Computed values

When monoclinic Be2Si2As3P (C2) is calculated with r²SCAN+rVV10, the heat of formation is -0.33 eV per atom.
We ran r²SCAN on orthorhombic La2CuAlO6 (Pmna) and found that its heat of formation is -2.92 eV per atom.
We ran r²SCAN on rhombohedral cadmium cyanamide (R-3m) and found that its heat of formation is -0.02 eV per atom.
We ran r²SCAN+D4 on hexagonal Al2HfS4 (P63/mmc) and found that its heat of formation is -1.33 eV per atom.
We ran PBE0 on Ca15Rh(O2)16 (I4/mmm) and found that its heat of formation is -1.76 eV per atom.
We ran HSE on rhombohedral ScAl3O6 (R3) and found that its heat of formation is -3.24 eV per atom.
We ran r²SCAN on orthorhombic Ta4SbSe (Cmmm) and found that its heat of formation is -0.32 eV per atom.
When trigonal W12Te2Se11S11 (P31m) is calculated with r²SCAN+D4, the heat of formation is -0.69 eV per atom.